Computed values

| Compound | Symmetry | Theory | Result |
|---|---|---|---|
| KTlHgSnTe4 | I222 | MACE-MPA-0 (machine-learned potential) | frequency of the highest optical mode at Γ in the computed cell 162.7 1/cm; excess enthalpy over a mechanical mixture of I-42m Tl2HgSnTe4 and I-42m K2HgSnTe4 -3.920 meV per atom |
| Cs2Tl3I2Br3 | C2/m | PET-MAD-S 1.6+D3(BJ) (machine-learned potential) | frequency of the highest optical mode at Γ in the computed cell 95.97 1/cm; excess enthalpy over a mechanical mixture of C2/m Cs2Tl3I5 and C2/m Cs2Tl3Br5 6.212 meV per atom |